DFT results

| Compound | Symmetry | Case | Theory | Remark | Result |
|---|---|---|---|---|---|
| L12 Ni3Pt | - | - | r2SCAN meta-GGA | doubtful | mean Fermi speed 2.666 10⁵ m/s |
| TaMoSe4 | P-6m2 | - | r2SCAN meta-GGA | doubtful: it includes the strain energy of another functional's geometry | ΔHf -0.82 eV per atom |
| TlLi3H8N4 | I-4 | - | vdW-DF-C09 | - | calculated band-gap energy 1.71 eV |
| corundum vanadium trioxide | - | biaxial ε∥ = +1.5%, (0001) plane | DFT (PBE) | doubtful | near-Fermi-level density of states (DOS, window half-width ≈ 0.2 eV) 0.326 states/eV per atom; spin polarization around the Fermi energy 49.79 % |
| MnPO3 | - | sheet | DFT (PBEsol) | not the ground state | CBM depth below vacuum 5.44 eV |
| YbReMnSb2 | P3m1 | - | CHGNet 0.3.0 (machine-learned potential) | doubtful: it relaxed to a cell whose proportions differ from the given one's by over 8% | cell volume per atom 22.8 A^3/atom |
| YGaN2 | R-3m | keeping the ScGaN2 lattice | TPSS | - | directionally averaged hole effective mass (harmonic mean) 0.694 m_e |
| Rb2DyCuCl6 | Fm-3m | - | DFT (PBEsol) | - | ΔHf -1.81 eV per atom |
| Ag3Sn4 | I4/mmm | keeping the Ag3In4 lattice | r2SCAN meta-GGA | - | near-Fermi-level density of states (DOS, window half-width ≈ 0.2 eV) 0.439 states/eV per atom |
| alpha-titanium | - | biaxial ε∥ = -0.5%, (0001) plane | MEAM (force field) | without LO-TO splitting | highest phonon wavenumber at q = 0 (without LO–TO splitting) 214 cm^-1 |
| LaGa2BO6 | R32 | - | DFT (PBE) | - | calculated band-gap energy 1.17 eV |
| tetragonal dimolybdenum nitride | - | biaxial ε∥ = +3.6%, (001) plane | DFT (PBEsol) | - | strain perpendicular to the (001) plane -3.532 % |
| Na4Co4PAs3 | Pmm2 | - | DFT (PBEsol) | - | cell volume per atom 16.7 A^3/atom |
| Ta2CSi | R-3m | - | DFT (PBE) | - | cell length a 3.148 Å; c lattice constant 19.82 Å; density 11.78 g/cm³; average nearest-neighbor distance 2.328 Å |
| InGa3As2Sb2 | Amm2 | +1.5% biaxial strain in the (010) plane | HSE06 hybrid DFT | doubtful: the step to a band edge, which was taken from another method's bands, may not hold here | calculated band-gap energy 0.00 eV |
| Ba2SnTiO6 | P4mm | - | DFT (PBEsol) | doubtful: it includes the strain energy of another functional's geometry | ΔHf -2.74 eV per atom |